| Compound | Space group | System | Theory | Result |
|---|---|---|---|---|
| PrRb2SbSe4 | P21/m | - | at 0 K, the Pockels tensor | largest clamped electro-optic coefficient 0.00 pm/V; clamped (n³r/ε)_max with ε along the field 0.00 pm/V; max. n³r^S 0.00 pm/V |
| MgLa3H4 | P4/mmm | - | DFT (r2SCAN) | volume 19.7 Å³/atom |
| Sn5TeS4 | Cc | temperature: 300 | Boltzmann equation in r2SCAN+rVV10 | average κL at room temperature (BTE, r2SCAN) 1.20 W/(m·K); worst-direction phonon thermal conductivity kph at room temperature (Boltzmann transport, r2SCAN) 0.64 W/(m·K); ratio of largest to smallest principal lattice thermal conductivity at room temperature from the phonon Boltzmann equation at the r²SCAN level 2.91; mean phonon Γ/ω at room temperature (r2SCAN BTE) 2.61 %; coherence fraction κC/(κP + κC) at room temperature from r2SCAN BTE calculations 13.21 % |
| Mg2GeS3 | P-3m1 | - | DFT (r2SCAN) | shear elastic modulus 50 GPa; modulus of elasticity in tension 123 GPa |
| (150)-oriented AlWB surface | Cmcm | - | DFT (PBEsol) | surface formation energy 2.31 J/m2 |
| Ag2Mg5P4 | I-42m | - | hybrid DFT (HSE06) | theoretical energy gap 1.77 eV |
| Hg2AsP3 | P21 | temperature: 600, bands: hse06, carriers: holes, doping: 19 | phonons at Γ and the response to a field (r2SCAN+rVV10) | AMSET input static dielectric constant ε0 16.6; polar phonon effective energy ħω_eff 11 meV |
| (20-1)-oriented Ga2Pt2O7 surface | C2/m | - | DFT (r2SCAN) | valence band maximum below the vacuum level 5.22 eV |
| KSbSe2 | C2/c | temperature: 600, bands: hse06, doping: 21 | Boltzmann transport at a constant relaxation time (r2SCAN's bands fitted to HSE06's, with spin-orbit coupling) | Seebeck coefficient at 600 K and a hole concentration of 10²¹ cm⁻³ in the constant relaxation time approximation 115 uV/K; hole conductivity effective mass at p = 10²¹ cm⁻³ and 600 K 2.10 mₑ; hole complexity factor at 600 K and p = 10²¹ cm⁻³ 1.0; maximum p-type power factor at 600 K (τ = 10 fs) 17.7 μW/(cm K²); peak thermoelectric power factor (PF) for holes along the most favourable axis at 600 K with a constant relaxation time of 10 fs 44.0 μW/(cm K²); p-type PF_best/PF_worst at 600 K and the optimal doping for the best axis 9.7 |
| NbBaF7 | P21/m | - | hybrid DFT (HSE06) | theoretical energy gap 6.95 eV |
| AcTe2S | Cmcm | - | r2SCAN+rVV10 | degree of current spin polarization (negative when minority-spin dominated) 0.00 %; √⟨v_F²⟩ 16.89 10⁵ m/s; lowest plasma frequency ωp along any direction 0.19 eV; ρλ product 20.4 10⁻¹⁶ Ω m²; product of bulk resistivity and mean free path along the most favourable axis 13.5 10⁻¹⁶ Ω m²; ħω_p,a 7.83 eV |
| Rh2LaB2 | Fddd | spin-orbit: if heavy | isotropic Eliashberg theory in r2SCAN | isotropic Eliashberg Tc 1.0 K |
| Si2BAsO8 | P-4 | - | DFT (r2SCAN) | volume 12.8 Å³/atom |
| CsGeH3 | R3m | - | r2SCAN+rVV10 | shear elastic modulus 6 GPa; modulus of elasticity in tension 16 GPa |
| Al16Ba8O31 | C2 | element: O | HSE06, with a core hole and no reference | mean O 1s BE (HSE06 with a core hole) 528.79 eV |
| TaB | Cmcm | - | DFT (r2SCAN) | net magnetic moment μ 0.00 Bohr magnetons per atom |